Compound & Symmetry & Case & Theory & Remark & Result \\
\hline
C6HBr2N3O6 & C2, no. 5 & pressure: 3 GPa & HSE06+D3(BJ) & without LO-TO splitting & highest optical phonon frequency at Γ 3279 cm-1 \\
Cr3Se4 & P-1, no. 2 & +3% biaxial strain parallel to (001) & TM & - & calculated band gap E_g 0.00 eV \\
AgNiPt4 & P4/mmm, no. 123 & ferromagnetic & r²SCAN & - & volume 14.9 Å³/atom \\
Sn3PtSSe7 & Cm & - & evGW0@r²SCAN & - & calculated E_g (direct) 1.234 eV \\
LaAgIn5 & P4/mmm & -1.5% biaxial strain in the (001) plane & GGA-PBEsol & - & volume 24.6 Å³/atom \\
Sn4CSi3 & Amm2, no. 38 & -1% biaxial strain parallel to (001) & DFT-LDA & - & calculated band gap E_g 0.00 eV \\
FeAc2NaSe6 & Fm-3m, no. 225 & - & HSE & - & average DOS within approximately ±0.2 eV of the Fermi level 0.238 states/eV per atom; spin polarisation of the electronic states near the Fermi level 26.19 %; maximum site-projected spin moment 3.346 μB \\
Zn2CaO3 & P3m1, no. 156 & pressure: 6 GPa & GW (G₀W₀@PBE) & - & calculated band gap E_g 2.45 eV \\